DFT results

the interface of Ga0.375Al0.625N with Ga0.875In0.125N, pseudomorphic on Ga0.375Al0.625N(0001) was studied in HSE06 with spin–orbit coupling (remark: this method failed a lab check: barrier for holes), where its VBO (first layer − the second layer) equals -0.714 eV.
Within r2SCAN+rVV10 with HSE06 band edges, rhombohedral Bi2Te3(0001) with a hexagonal Si3N4(0001) overlayer is found to have a VBO (film − the substrate) of 0.227 eV and a CBO (film − the substrate) of 5.76 eV.
cubic CaS(100) with a cubic ZnSe(100) overlayer was studied in r2SCAN+rVV10 with HSE06 band edges, where its VBO (film − the substrate) equals 0.881 eV and its CBO (film − the substrate) equals -0.173 eV.
Within r2SCAN+rVV10, P-3m1 CaI2(0001) on P21/m In6S7(001) is found to have a work of interfacial separation of 0.159 J m⁻², a smallest cross-interface atomic separation of 3.64 Å and an interface dipole potential step ΔV of -0.133 eV.
Within r2SCAN+rVV10, As3 Ba5 Br1 (space group P6_3/mcm, No. 193) (partner: Mg(0001)) is found to have an adhesion energy per unit area on Mg(0001) calculated with r2SCAN+rVV10 of 0.97 J m⁻².
monoclinic Ga2O3(100) with a cubic BaZrO3(100) overlayer was studied in r2SCAN+rVV10 with HSE06 band edges, where its VBO (film − the substrate) equals 0.241 eV and its CBO (film − the substrate) equals 0.752 eV.
Within HSE06 with r2SCAN's spin-orbit shift, PtSeTe/PtSSe bilayer is found to have a theoretical band gap of the bottom layer of 2.11 eV and a theoretical band gap of the top layer of 1.13 eV.
Within r2SCAN, Zr3P (zirconium phosphide) (space group Pnma, No. 62) (partner: sapphire(0001), face: (0 0 1)) is found to have an interfacial work of adhesion to the α-alumina (0001) surface, computed with r2SCAN of 1.89 J m⁻², a r2SCAN adhesion-to-cohesion ratio on (0001) sapphire of 0.49 and a specific interfacial energy with the (0001) face of α-alumina calculated using r2SCAN of 1.91 J m⁻².
P63mc PbI2(0001) [4H polytype] on Cmc21 ZrGeTe4(010) was studied in r2SCAN+rVV10 with HSE06 band edges, where its VBO (film − the substrate) equals -1.74 eV and its CBO (film − the substrate) equals -0.175 eV.
Within r2SCAN+rVV10, TiTe5 in bilayer form (remark: this method failed a lab check: work of separation) is found to have an interlayer separation energy of 0.269 J m⁻².
a film of B1 NaI(100) on trigonal CaMg2As2(0001) was studied in r2SCAN+rVV10, where its work of interfacial separation equals 0.277 J m⁻², its smallest cross-interface atomic separation equals 3.08 Å and its interface dipole potential step ΔV equals -0.413 eV.
Within r2SCAN+rVV10 with HSE06 band edges, rhombohedral Bi2Te2S(0001) with a cubic PbSe(111) overlayer is found to have a VBO (film − the substrate) of 1.14 eV and a CBO (film − the substrate) of 1.22 eV.